Formula & Symmetry & System & Method & Remark & Result \\
\hline
half-Heusler DyNiSb & - & - & GGA-PBE & - & density of states within about 0.2 eV of the Fermi level 2.585 states/eV per atom; mean Fermi velocity 0.397 10⁵ m/s; spin polarisation near the Fermi level -95.14 %; largest spin moment on one atom 4.809 μB \\
Nb2W3 & C2/m & - & GGA-PBE & - & density of states within about 0.2 eV of the Fermi level 0.496 states/eV per atom \\
Ti2AlN3 & P-3m1 & - & GGA-PBE & - & density of states within about 0.2 eV of the Fermi level 0.268 states/eV per atom; shear modulus (Hill average) 182.5 GPa; Young's modulus (Hill average) 445.0 GPa; elastic constant C11 504.9 GPa; elastic constant C12 155.5 GPa; elastic constant C13 130.3 GPa \\
AgGeN$_{4}$Sc$_{2}$ & P$\bar{6}$m2, #187 & - & LDA & doubtful & density of states within about 0.2 eV of the Fermi level 0.208 states/eV per atom \\
IrNi2Au & Pmmm & - & GGA-PBE & - & density of states within about 0.2 eV of the Fermi level 1.478 states/eV per atom; mean Fermi velocity 2.057 10⁵ m/s; spin polarisation near the Fermi level -1.43 %; largest spin moment on one atom 0.321 μB \\
S$_{2}$SnTa & P6$_{3}$/mmc, #194 & - & revTPSS & - & density of states within about 0.2 eV of the Fermi level 0.283 states/eV per atom \\
NiCrP & P-62m & - & GGA-PBE & - & density of states within about 0.2 eV of the Fermi level 0.806 states/eV per atom; spin polarisation near the Fermi level 24.25 %; largest spin moment on one atom 1.136 μB \\
Fe$_{5}$Mn$_{3}$ & Cmm2, #35 & external pressure of 12 GPa & LDA (VWN) & - & density of states within about 0.2 eV of the Fermi level 1.413 states/eV per atom; spin polarisation near the Fermi level 30.93 %; largest spin moment on one atom 2.023 μB \\